DFT results

| Crystal | System | Functional | Remark | Arrhenius E_des for intact molecular desorption at 250 °C [eV] | log10 k_des (k_des in s⁻¹) for desorption of the intact molecule at 150 °C | log10 k_des (k_des in s⁻¹) for desorption of the intact molecule at 250 °C | log10 k_des (k_des in s⁻¹) for desorption of the intact molecule at 350 °C |
|---|---|---|---|---|---|---|---|
| amorphous SiO2 with 4.1 OH/nm² | dimethylbis(methylcyclopentadienyl)hafnium adsorbed on a full inhibitor layer of bis(dimethylamino)dimethylsilane (bound by SiMe2(NMe2)2 + H* → SiC4H12N* + C2H7N; 2.1 per nm²), supercell area of 1.45 nm² | transition-state theory on ωB97M-V//r2SCAN+rVV10 | not checked against measurements; one patch of a glass that a learned potential made; the slab has a lower form; with estimated vibrations | 0.90 | 7.7 | 9.7 | 11.1 |